DFT results

At the r2SCAN+rVV10 level, Cs3SbO(210) [P-4m2, tetragonal] (remark: may be polar) shows a surface energy per unit area of 0.31 J/m^2.
According to DFT (r2SCAN), RuMgS2(10-10) [P-3m1, trigonal] has a surface energy per unit area of 1.02 J/m^2.
According to DFT (r2SCAN), NbAg2RbS4(100) [I222, orthorhombic] has a surface energy per unit area of 0.14 J/m^2.
According to DFT (r2SCAN), Ba24HgHf5O36(10-1) [P1, triclinic] (remark: perhaps lowered by a distortion) has a surface energy per unit area of 0.69 J/m^2.
At the r2SCAN+rVV10 level, the (100) surface of Rh2IrS4 [C2/m] shows a surface energy per unit area of 1.02 J/m^2.
According to DFT (r2SCAN), AlGaZrGe(111) [I-4m2, tetragonal] (remark: perhaps lowered by a distortion) has a surface energy per unit area of 1.15 J/m^2.
According to r2SCAN+rVV10, HgTh2Te(111) [Fm-3m, cubic] (remark: perhaps lowered by a distortion) has a surface energy per unit area of 0.93 J/m^2.
At the DFT (r2SCAN) level, Os4Ta3Li(113) [P4/mmm, tetragonal] shows a surface energy per unit area of 3.20 J/m^2.
At the DFT (r2SCAN) level, CuSi2N3(13-3) [Cc, monoclinic] shows a surface energy per unit area of 2.08 J/m^2.
At the DFT (r2SCAN) level, Be5O4Te(010) [C222_1, orthorhombic] shows a surface energy per unit area of 0.05 J/m^2.
According to DFT (PBEsol), Cu2Ca4Te3(01-13) [P-3m1, trigonal] has a surface energy per unit area of 0.47 J/m^2.
According to DFT (r2SCAN), the (111) surface of ScPd7 [Fm-3m] has a surface energy per unit area of 1.54 J/m^2.